Computed values

We ran HISS on the (11-20) facet of AuPd2Ba in R-3m, #166 (11.6 Å film) and found that its theoretical band gap is 0.00 eV.
When NiMg2Si in P63/mmc, #194 is calculated with hybrid DFT (HSE06), the theoretical band gap is 0.00 eV.
When a neutral selenium vacancy (V_Se) in Pd3Se2 in R32, #155 (45-atom cell, Pd-rich) is calculated with PET-OMAD-S (machine-learned potential), the E_form is 1.87 eV.
We ran DFT (r2SCAN) on a neutral aluminum-on-copper antisite defect (Al_Cu) (next to 8 Cu) in Al2Cu5V in Pmmm, #47 (32-atom cell) and found that its density of electronic states g(E) within roughly 0.4 eV on either side of the Fermi level is 0.315 states/eV per atom, its net μ_spin per cell is 0.000 μ_B and its largest single-site spin moment (m_max) is 1.972 μ_B.
We ran DFT (LDA) on the (110) facet of Bi2CaO4 in C2/m, #12 (13.3 Å film) and found that its VBM depth below vacuum is 5.90 eV.
When Cu substituting for Ag in Ca2Pd2Ag in C2/m (1 in 6) is calculated with DFT (r2SCAN), the density of electronic states g(E) within roughly 0.4 eV on either side of the Fermi level is 0.329 states/eV per atom.
When a neutral gallium vacancy (V_Ga) (site 1 of 3) in Ga4CuPd3Y2 in P-4m2, #115 (30-atom cell, from the pure elements) is calculated with hybrid DFT (HSE06) (remark: doubtful: it includes the strain energy of another functional's geometry), the E_form is 1.35 eV.
When a substitutional germanium impurity at the phosphorus site (Ge_P) (site 1 of 7) in AlGa7P7As in Cm, #8 (1 in 14) is calculated with DFT-PBEsol, the substitutional energy is 1.42 eV.